First-principles data

diamond cubic Si (space group Fd-3m), C on Si's site, charge 0 by r2SCAN (remark: such values missed their lab check; one k-point can split like atoms by about 0.3 eV; the frozen core may make Si's shifts 10 to 20% too large) -> initial-state EB(defective) − EB(pristine) for Si 2p, averaged over 4 atoms 2.0 Å from the defect center 0.63 eV, initial-state EB(defective) − EB(pristine) for Si 2p, averaged over 11 atoms 3.7 Å from the defect center 0.04 eV, initial-state EB(defective) − EB(pristine) for Si 2p, averaged over 4 atoms 4.5 Å from the defect center -0.05 eV